First-principles data

LAK with a full core hole on r²SCAN geometries gives an O atom (neighbours Zn at 1.94 Å (which has 4 O), In at 2.07 Å (6 O), In at 2.10 Å (6 O)) in amorphous InGaZnO4 (cooled at 3 K/ps) (defect-free, quenched sample 3, 1 eV broadening, energy scale calibrated to ZnO's measured peak) (remark: such values missed their lab check; a learned potential made the glass) a photon energy at which the O K-edge absorption cross section first reaches 0.25 Mb of 531.43 eV, a normalized first moment of the O K-edge XAS spectrum over 528–548 eV of 538.19 eV, an O K-edge XANES peak energy (peak 1 of 5) of 533.2 eV, an energy position of oxygen K-edge XANES peak 2 of 5 of 537.3 eV, an E<sub>peak</sub> (O K-edge absorption, peak 3 of 5) of 539.8 eV and a position of the 4th of 5 absorption peaks at the O K edge of 544.5 eV.